Calculated properties

- AgInSn2 (C2/m): DFT-PBE cell parameter a 12.46 Å, lattice parameter b 3.262 Å, unit-cell parameter c 5.529 Å, ρ_calc 7.498 g/cm^3, average nearest-neighbor distance ⟨dNN⟩ 3.055 Å, conventional-cell β 114.9 °